DFT results

formula  case  theory  remark  log10 of the rate constant of the reaction from the adsorbed state in s⁻¹ (250 °C)
non-crystalline SiO2 with 4.1 surface OH groups per square nanometer  reaction Mo(CO)6 → Mo(CO)5* + CO at a full inhibitor layer of trimethoxy(propyl)silane (bound by Si(nPr)(OMe)3 + H* → SiC5H13O2* + CH4O; 2.8 per nm²), 1.45 nm² supercell, gas pressure 10 Pa  transition-state theory on rev-vdW-DF2//r²SCAN+rVV10  not checked against measurements; from a constrained structure, not a true saddle; one patch of a glass that a learned potential made; the slab has a lower form; with estimated vibrations  -26.4